First-principles data

formula; space group; theory; remark; static dielectric constant ε0 (at 0 K)
layered perovskite strontium orthotitanate; -; LDA; the same calculation in r2SCAN+rVV10 missed its lab check; 51
orthorhombic lanthanum indate; Pnma, no. 62; LDA; -; 25
PbSnO3; R3c; r2SCAN+rVV10 with PBEsol's Born charges and ε∞; "not checked against measurements; the cell is polar, so this may be a frozen ferroelectric's response"; 66
perovskite calcium stannate; -; r2SCAN+rVV10 with PBEsol's Born charges and ε∞; -; 16
rutile SnO2; P42/mnm; PBEsol; "the same calculation in r2SCAN+rVV10 missed its lab check; the gap is narrow, which makes responses unsure"; 12